ordered Mg$_{0.5}$Zn$_{0.5}$S$_{0.5}$Se$_{0.5}$ [Cm]
functional: r2SCAN
lattice constant a: 14.78 Å
lattice constant b: 4.007 Å
lattice constant c: 9.551 Å
β of the conventional cell: 105.1 °

barium tantalum oxide BaTa$_{6}$O$_{16}$ [Amm2]
functional: r2SCAN
lattice constant a: 3.881 Å
lattice constant b: 10.28 Å
lattice constant c: 15.13 Å

ordered In$_{0.75}$Ga$_{0.25}$Te$_{0.125}$Se$_{0.875}$, sheet
functional: r2SCAN
lattice constant a: 4.010 Å
lattice constant b: 13.89 Å
height between the outermost atoms: 5.396 Å

ordered Ga$_{0.4}$Al$_{0.6}$N [I$\bar{4}$m2], Pb replacing Al ($\mathrm{Pb_{Al}}$) (site 1 of 2), 1 in 15
functional: r2SCAN
lattice constant a: 3.154 Å
lattice constant c: 22.29 Å
mean distance from the doped site to its 4 nearest neighbours: 2.255 Å
change in volume per atom: 2.696 %